Simulation summary

TiTaSi in I4/mmm | PET-OMAD-S (machine-learned potential) | bulk modulus K 154 GPa
NiSb2V in P6_3/mmc | DFT (PBEsol) | bulk modulus K 126 GPa
S2Se2SnTi in P-3m1 | rVV10 | bulk modulus K 36 GPa
Ni2O7Y2 in Fd-3m | hybrid DFT (HSE06) | bulk modulus K 214 GPa
SrNb2O5 in Cmmm | MACE-MPA-0 (machine-learned potential) | bulk modulus K 175 GPa
Cr7Pb in I4/mmm | DFT (r2SCAN) (remark: doubtful: it relaxed to a cell whose proportions differ from the given one's by over 8%) | bulk modulus K 89 GPa
Cl4CsIn2Tl in P2/m | PET-OMat-S (machine-learned potential) | bulk modulus K 17 GPa
K2AgF3 in P-3m1 | DFT (PBEsol) | bulk modulus K 45 GPa
Ge4Hf2Ni4Ti in Immm | DFT (PBEsol) | bulk modulus K 174 GPa
AlLa2MnO6 in P4/mmm | MACE-MPA-0 (machine-learned potential) | bulk modulus K 176 GPa
CuOSSc in R-3m | SevenNet-0 (machine-learned potential) | bulk modulus K 108 GPa
CaMg2MnSe4 in Fmmm | MACE-MPA-0 (machine-learned potential) | bulk modulus K 59 GPa